| Formula | Space group | System | Theory | Median free path (heat carriers) [nm] | Median speed (heat carriers) [km/s] | Median lifetime (heat carriers) [ps] |
|---|---|---|---|---|---|---|
| Zn2Sn2AsP3 | C2 | 600 K | r²SCAN | 210 | 2.8 | 71 |
| Zn2Si2SbAs3 | C2 | at 300 K | r²SCAN | 230 | 2.7 | 82 |